DFT results

1. CuPt-ordered In0.5Ga0.5As (R3m), -1.5% (0001) biaxial strain: PBE+SOC calculated band gap 0.0 eV; vs measured: In0.5Ga0.5As (alloy, F-43m): band gap = 0.72 eV (polycrystal, 300 K, direct, n = 5e16 to 2.5e18 cm-3, photoconductivity)
2. Ti2PdCoSi4 (Pm): MACE-MPA-0 (machine-learned potential) bulk modulus B 129 GPa